First-principles data

With PBEsol, harmonic, we obtain for hexagonal osmium monoboride (P-6m2) a lowest optical phonon at Γ (negative if imaginary) by PBEsol of 585 cm⁻¹, a highest phonon at Γ without the LO shift by PBEsol of 589 cm⁻¹, a lowest phonon among the waves that double the cell (negative if imaginary) by PBEsol of 124 cm⁻¹, a most imaginary phonon (negative, or 0 if there is none) by PBEsol of 0 cm⁻¹, a top of the phonon spectrum by PBEsol of 767 cm⁻¹ and a mean phonon frequency by PBEsol of 390 cm⁻¹.